Computed values

- CaLuCuTe3 (P21/m): r2SCAN+rVV10 size of the Lu NMR quadrupolar coupling C_Q 192 MHz, highest ν_NQR(Lu) 40.3 MHz, V_zz at the Cu nucleus -0.35 ×10²¹ V/m², (V_xx − V_yy)/V_zz at the Cu site 0.75, size of the Cu NMR quadrupolar coupling C_Q 1.84 MHz, highest ν_NQR(Cu) 1.00 MHz
- PdRhNb2 (P4/mmm): r²SCAN size of the Pd NMR quadrupolar coupling C_Q 5.77 MHz, highest ν_NQR(Pd) 1.73 MHz
- Rb3NaB2O6 (P-3m1): r²SCAN size of the B NMR quadrupolar coupling C_Q 2.61 MHz, highest ν_NQR(B) 1.30 MHz, V_zz at the O nucleus 4.85 ×10²¹ V/m², (V_xx − V_yy)/V_zz at the O site 0.94, size of the O NMR quadrupolar coupling C_Q 3.00 MHz, highest ν_NQR(O) 0.802 MHz
- Ca2Cu(AsO4)2·2H2O (P21/c): r2SCAN+U size of the Cu NMR quadrupolar coupling C_Q 98.8 MHz, highest ν_NQR(Cu) 49.8 MHz, V_zz at the As nucleus 4.93 ×10²¹ V/m², (V_xx − V_yy)/V_zz at the As site 0.40, size of the As NMR quadrupolar coupling C_Q 37.1 MHz, highest ν_NQR(As) 19.0 MHz
- Pt2ZrSc2 (P4/mbm): r²SCAN size of the Zr NMR quadrupolar coupling C_Q 34.1 MHz, highest ν_NQR(Zr) 10.2 MHz
- C8H8N6NiS2 (P21/c): r2SCAN+rVV10 size of the S NMR quadrupolar coupling C_Q 35.4 MHz, highest ν_NQR(S) 17.8 MHz
- Cu2VSe4 (P-42m): r2SCAN+rVV10 size of the V NMR quadrupolar coupling C_Q 0.829 MHz, highest ν_NQR(V) 0.178 MHz, V_zz at the Se nucleus -10.7 ×10²¹ V/m², (V_xx − V_yy)/V_zz at the Se site 0.49
- Pd4MgSb2 (P4/mmm): r²SCAN size of the Pd NMR quadrupolar coupling C_Q 6.63 MHz, highest ν_NQR(Pd) 1.91 MHz
- MoAg3Br6Cl2 (C2/m): r2SCAN+U+rVV10 size of the Cl NMR quadrupolar coupling C_Q 31.3 MHz, highest ν_NQR(Cl) 16.5 MHz
- nickel antimony sulfide (NiSbS) (Pmn2_1): r²SCAN size of the Sb NMR quadrupolar coupling C_Q 380 MHz, highest ν_NQR(Sb) 113 MHz, V_zz at the S nucleus 5.90 ×10²¹ V/m², (V_xx − V_yy)/V_zz at the S site 0.86, size of the S NMR quadrupolar coupling C_Q 9.90 MHz, highest ν_NQR(S) 5.53 MHz
- Bi3SCl7 (P3m1): r2SCAN+rVV10 size of the S NMR quadrupolar coupling C_Q 3.22 MHz, highest ν_NQR(S) 1.61 MHz
- GaZnBaF7 (P2_1/c): r²SCAN size of the Zn NMR quadrupolar coupling C_Q 5.48 MHz, highest ν_NQR(Zn) 1.50 MHz, V_zz at the Ga nucleus 2.17 ×10²¹ V/m², (V_xx − V_yy)/V_zz at the Ga site 0.58, size of the Ga NMR quadrupolar coupling C_Q 8.99 MHz, highest ν_NQR(Ga) 4.74 MHz
- UCrBiO6 (P-31c): r2SCAN+U size of the Cr NMR quadrupolar coupling C_Q 2.11 MHz, highest ν_NQR(Cr) 1.05 MHz, V_zz at the O nucleus -4.12 ×10²¹ V/m², (V_xx − V_yy)/V_zz at the O site 0.78, size of the O NMR quadrupolar coupling C_Q 2.55 MHz, highest ν_NQR(O) 0.700 MHz
- Ti3Hf2Sc (P-62m): r²SCAN size of the Hf NMR quadrupolar coupling C_Q 514 MHz, highest ν_NQR(Hf) 110 MHz, V_zz at the Ti nucleus 2.50 ×10²¹ V/m², (V_xx − V_yy)/V_zz at the Ti site 0.13, size of the Ti NMR quadrupolar coupling C_Q 15.0 MHz, highest ν_NQR(Ti) 3.20 MHz
- Ni4CaSi2 (I4/mcm): r²SCAN size of the Ni NMR quadrupolar coupling C_Q 16.0 MHz, highest ν_NQR(Ni) 8.02 MHz, V_zz at the Si nucleus -2.47 ×10²¹ V/m², (V_xx − V_yy)/V_zz at the Si site 0.99
- LiSbP2O7 (P2_1): r²SCAN size of the Sb NMR quadrupolar coupling C_Q 356 MHz, highest ν_NQR(Sb) 106 MHz
- Ni3BAs (C2/m): r²SCAN size of the As NMR quadrupolar coupling C_Q 81.8 MHz, highest ν_NQR(As) 40.9 MHz
- Cu2BaP2Se6 (P-1): r2SCAN+rVV10 size of the Cu NMR quadrupolar coupling C_Q 25.0 MHz, highest ν_NQR(Cu) 13.3 MHz, V_zz at the P nucleus -0.96 ×10²¹ V/m², (V_xx − V_yy)/V_zz at the P site 0.66
- CrMn2Te6 (P-31m): r2SCAN+rVV10 size of the Cr NMR quadrupolar coupling C_Q 2.34 MHz, highest ν_NQR(Cr) 1.17 MHz, V_zz at the Te nucleus -13.9 ×10²¹ V/m², (V_xx − V_yy)/V_zz at the Te site 0.54
- RbK2BiI6 (R3): r2SCAN+rVV10 size of the Bi NMR quadrupolar coupling C_Q 6.30 MHz, highest ν_NQR(Bi) 1.05 MHz
- Ga2Zn2MgBa (P-3m1): r²SCAN size of the Mg NMR quadrupolar coupling C_Q 0.470 MHz, highest ν_NQR(Mg) 0.141 MHz, V_zz at the Zn nucleus 4.42 ×10²¹ V/m², (V_xx − V_yy)/V_zz at the Zn site 0.00, size of the Zn NMR quadrupolar coupling C_Q 13.0 MHz, highest ν_NQR(Zn) 3.91 MHz
- Pt4ZrHf2Sb4 (I-42m): r²SCAN size of the Zr NMR quadrupolar coupling C_Q 10.7 MHz, highest ν_NQR(Zr) 3.21 MHz
- GaInTe (P3m1): r2SCAN+rVV10 size of the Ga NMR quadrupolar coupling C_Q 4.52 MHz, highest ν_NQR(Ga) 2.26 MHz, V_zz at the Te nucleus 4.68 ×10²¹ V/m², (V_xx − V_yy)/V_zz at the Te site 0.00
- NaGeCO7P (P2_1/m): r²SCAN size of the Ge NMR quadrupolar coupling C_Q 18.9 MHz, highest ν_NQR(Ge) 3.13 MHz, V_zz at the C nucleus 2.64 ×10²¹ V/m², (V_xx − V_yy)/V_zz at the C site 0.67, V_zz at the P nucleus -0.51 ×10²¹ V/m², (V_xx − V_yy)/V_zz at the P site 0.21